Computed values

We ran r2SCAN+rVV10 on an α-In2Se3-type monolayer of In2S3 (at -4% biaxial strain, uniform polarization reversal at fixed lattice, starting with the fourfold metal below and sixfold above, s is the path length over all atoms) (remark: not checked against measurements) and found that its height of the middle anion above the metals' mean at s = 0.29 Å is 0.34 Å, its height of the middle anion above the metals' mean at s = 0.66 Å is 0.31 Å, its height of the middle anion above the metals' mean at s = 0.89 Å is 0.29 Å, its height of the middle anion above the metals' mean at s = 1.19 Å is 0.23 Å, its height of the middle anion above the metals' mean at s = 1.49 Å is 0.17 Å and its height of the middle anion above the metals' mean at s = 1.8 Å is 0.10 Å.
We ran PBEsol on r2SCAN geometries on Cu-for-Ti substitution in amorphous TiN (site average) (remark: not checked against measurements; a learned potential made the glass; sites were chosen for an easy hop of the host's atom) and found that its impurity–vacancy binding energy with a neighboring V_Ti (positive values mean attraction) is -0.24 eV.
We ran LC-ωPBE-D3(BJ)/SMD//B3LYP-D4 on the aqueous oxidation of the Si-H bond of Si(SiH3)3-H (a cluster model of silicon) by peracetic acid with HF (microsolvated by 3 additional waters, 1 M etchant with its components preassociated, oxidation in a single step) (remark: this method missed its lab check; the change with temperature is unreliable; B3LYP-D4 and ωB97M-V disagree, so the saddle may be misplaced) and found that its log10 of the reaction rate per bond in 1/s from the Eyring equation at 80 °C with the preassociated etchant complex at 1 M is -11.7.
When the reaction Ti(N(CH3)2)2(NH)Cl2* → Ti(N(CH3)2)2(HCl)NCl* on N/Ti-terminated TiN(100) is calculated with rev-vdW-DF2 (remark: this method missed its lab check), the energy barrier for the surface reaction from the adsorbed initial state is 1.84 eV.
When a C atom (in C4H11OSi; bonded to 3 H and C) of reacted SiMe3(OEt) (split into C4H11OSi (on Ru) and CH3 (on Ru)) on uncovered (0001) face of ruthenium (θ = 0.99 nm⁻²) is calculated with PBEsol ΔSCF on r2SCAN+rVV10 geometries (remark: not checked against measurements; other products may be lower; the hole is probably overscreened in this small cell; a charge-transfer final state, so the main line may lie higher), the core-level C 1s binding-energy shift (relative to C bonded to 3 H and C in gaseous SiMe3(OEt), after adding the adsorbate-free surface's work function) is -0.54 eV.
When the reaction Rh(cyclo[CH2CH2CHCHCH2CHCHCH])(Cp)* → Rh(Cp)* + cyclo[CH2CH2CHCHCH2CHCHCH]* on Rh(211) is calculated with rev-vdW-DF2 (remark: this method puts whole depositions too far uphill), the energy of reaction with all species adsorbed separately is -0.74 eV.
We ran B2GP-PLYP-D3(BJ)//ωB97X-D3(BJ) on the dissociation of HfF$_3$(OH) into HfF$_2$(OH) and F in the gas phase (remark: not checked against measurements) and found that its bond strength (BDE, 0 K) is 6.93 eV.
When the reaction C6H9* + H2 → hexyne + H* at a full inhibitor layer of 3-hexyne (bound by hexyne → C6H9* + ½ H2; 2.7 per nm²) on clean (111) facet of Cu (in-plane cell area 1.48 nm²) is calculated with optB88-vdW//r2SCAN+rVV10 (remark: r2SCAN+rVV10 missed its lab check on layers' densities and losses; a higher saddle may lie on the way), the activation barrier from the adsorbed state is 0.91 eV and the transition-state energy relative to the separated reactants is 0.83 eV.
When a Ga atom (bonded to 4 O; 3.86 Å from the defect) at an O vacancy holding one H (charge +1; as H on metal; the missing O was bonded to 2 In and 2 Ga; nearest metals In at 2.0 Å, Ga at 2.3 Å, In at 2.3 Å, Ga at 2.4 Å and In at 2.9 Å) in non-crystalline In–Ga–Zn oxide with [In]:[Ga]:[Zn] = 3:2:1 is calculated with r²SCAN (remark: not checked against measurements; a learned potential made the glass; without the cell's charged background, about 0.2 eV higher per unit of positive charge; with the core hole its sign may differ), the initial-state Ga 1s core-level shift (CLS) from the mean Ga binding energy in the defect-free film is 0.63 eV and the Ga 1s BE shift (initial state only, same atom, defective minus pristine) is 0.34 eV.
We ran r²SCAN on Si (Fd$\bar{3}$m) (under equibiaxial tensile strain in the (110) plane, relaxed along the normal) and found that its average in-plane true stress at 12% biaxial strain is 17.3 GPa, its average in-plane true stress at 14% biaxial strain is 18.2 GPa, its average in-plane true stress at 16% biaxial strain is 18.6 GPa, its average in-plane true stress at 18% biaxial strain is 18.7 GPa, its average in-plane true stress at 20% biaxial strain is 18.5 GPa and its average in-plane true stress at 22% biaxial strain is 17.9 GPa.
When an O atom (neighbours Zn at 2.00 Å (which has 5 O), In at 2.04 Å (5 O), In at 2.05 Å (5 O)) in amorphous InGaZnO4 of low density (5.24 g/cm³) (defect-free, quenched sample 2, 1 eV broadening, energy scale calibrated to ZnO's measured peak) is calculated with LAK with a full core hole on r2SCAN geometries (remark: such values missed their lab check; a learned potential made the glass), the E$_{onset}$ (O K-edge, σ = 0.25 Mb) is 531.03 eV, the O K-edge absorption centroid position in the 528–548 eV window is 538.39 eV, the O K-edge XANES peak energy (peak 1 of 3) is 533.2 eV, the photon energy of O K-edge absorption peak 2 of 3 is 536.7 eV and the energy of the 3rd of 3 absorption maxima at the oxygen K edge is 541.8 eV.
When a free-standing (010) film of 6 cation layers cut from polar orthorhombic (Pca21) ZrO2 (polar axis c, with 1 H2O taken up on each face per 27 Å² cell) is calculated with HSE06 on r2SCAN+rVV10 geometries (remark: not checked against measurements), the relative energy (references: bulk monoclinic P21/c and free H$_2$O, 0 K) is 271.9 meV per cation and the total energy of the corresponding bulk phase relative to the bulk m-phase (P21/c) is 62.7 meV per cation.
When H2 adsorbed on Cu2O(100) with 5.6 bridging OH per nm² (a model of copper's native oxide), carrying the product of RuCp2 → C10H9Ru* + H* (by C-H scission, and then H2O leaves to the gas, taking the surface's OH with it) (1.43 nm² cell) is calculated with r2SCAN+rVV10 (remark: not checked against measurements; the precursor's own reaction is doubtful), the E$_{ads}$ of the molecule (negative = bound) is -0.07 eV.
When C (Fd-3m) (under a constant hydrostatic pressure of 4 GPa, in tension along [111], other stresses relaxed, stress and strain counted from the hydrostatic state) is calculated with r²SCAN (remark: not checked against measurements), the ideal tensile strength (first maximum of the true stress) is 90.4 GPa and the critical engineering strain ε$_c$ at peak tensile stress is 12.5 %.
We ran BEEF-vdW on rev-vdW-DF2 geometries on an ordered monolayer of the aminosilane C10H17NSi (O-H* + R-SiMe2(NMe2) → O-SiMe2R* + HNMe2, R = phenyl) on α-quartz SiO$_2$(0001) with a surface concentration of geminal silanols of 9.7 × 10¹⁴ cm⁻² (molecular coverage 1.95 nm⁻², 2 per periodic cell) (remark: this kind of calculation missed its lab check; such changes were mostly too negative) and found that its work function change upon coating (vacuum level shift, no band bending) is -0.91 eV.
We ran transition-state theory on rev-vdW-DF2//r2SCAN+rVV10 on the reaction MoO2Cl2 → MoO2Cl* + Cl* at a full inhibitor layer of butanoic acid (bound by nPrCOOH → C4H7O* + O* + ½ H2; 3.9 per nm²) on clean (110) facet of Mo (lateral cell area 1.54 nm², under 10 Pa of gas) (remark: not checked against measurements; a lower path may exist; from a constrained structure, not a true saddle; the inhibitors move aside, over an unknown barrier; the top may be a constrained point on the way into the layer; with estimated vibrations) and found that its log10 of the rate constant from the adsorbed state in s⁻¹ at 400 °C is 8.5.
We ran ωB97M-V/C-PCM//B3LYP-D4 on Si–O scission in SiO$_2$ by F⁻(aq) with NH$_4$⁺(aq) (cluster model: Si(OH)$_2$F-OSi(OH)$_3$) (3 additional explicit water molecules, 1 M preassociated etchant, associative pathway) (remark: this method missed its lab check) and found that its reactant-complex free energy at 25 °C, referenced to the free reactants is -7.3 kJ mol⁻¹, its G$_{rel}$ of the 1st TS (forming Si–F bond, 25 °C, zero at separated reactants) is 16.0 kJ mol⁻¹, its free energy of the adduct intermediate relative to the isolated reactants at 25 °C is -6.5 kJ mol⁻¹, its G$_{rel}$(TS2) at 25 °C (Si–O bond rupture, isolated reactants = 0) is 45.8 kJ mol⁻¹ and its free energy of the product complex with respect to the isolated reactants at 25 °C is 10.9 kJ mol⁻¹.
We ran harmonic transition-state theory on r2SCAN+rVV10//rev-vdW-DF2 on splitting of chemisorbed HCN into adsorbed CH and a nitrogen adatom on Si-terminated WSi$_2$(112) with the tetragonal structure (remark: the same calculation in rev-vdW-DF2 missed its lab check on barriers; the surface itself rearranges) and found that its 200 °C forward rate constant, log10(k/s⁻¹) is 3.2, its 300 °C forward rate constant, log10(k/s⁻¹) is 5.0, its 400 °C forward rate constant, log10(k/s⁻¹) is 6.2, its log10 of the reverse rate constant in s⁻¹ at 300 °C, per site at unit coverages is -4.5 and its reactive sticking coefficient at 300 °C (log10) is 0.0.
When a two-atom system of uncharged F and Zr in free space (lowest electronic state obtained, classical binary collision, repulsive part of the potential only, zirconium on fluorine at rest, incident energy in the lab frame) is calculated with scalar-relativistic r2SCAN (remark: not checked against measurements), the elastic stopping cross section at 580 eV is 447 eV Å², the elastic stopping cross section at 1741 eV is 824 eV Å², the elastic stopping cross section at 5802 eV is 1390 eV Å² and the elastic stopping cross section at 17405 eV is 1880 eV Å².
When the reaction Ti(CH3NCH2)(N(CH3)2)Cl2* → Ti(N(CH3)2)Cl2* + CH3NCH2* on Al-terminated γ-TiAl(110) is calculated with harmonic transition-state theory on r2SCAN+rVV10//rev-vdW-DF2 (remark: the same calculation in rev-vdW-DF2 missed its lab check on barriers; the slab's lower magnetic state isn't used), the 200 °C forward rate constant, log10(k/s⁻¹) is 6.8, the 300 °C forward rate constant, log10(k/s⁻¹) is 8.0, the 400 °C forward rate constant, log10(k/s⁻¹) is 8.9 and the log10 of the reverse rate constant in s⁻¹ at 300 °C, per site at unit coverages is 8.1.
When a two-atom system of uncharged Se and Zr in free space (spin-polarized (unrestricted), lowest state found) is calculated with scalar-relativistic Hartree-Fock (remark: unlike r2SCAN's), the net number of unpaired electrons at 0.3 Å is 0.00, the net number of unpaired electrons at 1 Å is 2 and the net number of unpaired electrons at 1.1 Å is 4.
When an N atom (bonded to 2 N, and to Si of the surface) of intact adsorbed benzotriazole on clean (001) face of TiSi$_2$ in the C54 structure (θ = 0.64 nm⁻²) is calculated with r2SCAN+rVV10 (remark: the thin slab distorts; the surface is metastable, as it has a lower form), the minimum N–N bond length is 1.40 Å, the largest bond length d(N–N) is 1.51 Å, the r(N_ads–Si_surf) is 1.86 Å and the height relative to the topmost heavy atom of the surface before adsorption is 1.7 Å.
We ran r2SCAN-D4//ωB97X-D3(BJ) on the gas-phase dissociative electron attachment e⁻ + Si(CF3)4 → Si(CF3)3⁻ + CF3 (remark: not checked against measurements) and found that its thermochemical threshold at 0 K is -0.12 eV.
When O atoms dispersed at random in the lattice interstices of VSi$_2$ (P6$_2$22) (c = 3.2/100 per lattice site, no phonons, direction-averaged) is calculated with r2SCAN + Kubo-Greenwood on PBEsol geometries (remark: not checked against measurements; the host has few or slow carriers, so it may be off severalfold; the interstitials may not be on their most stable site; another site could change it twofold or more), the ρ$_0$ is 144 uOhm cm and the residual electrical resistivity normalized by defect concentration is 45 μΩ cm per % of sites.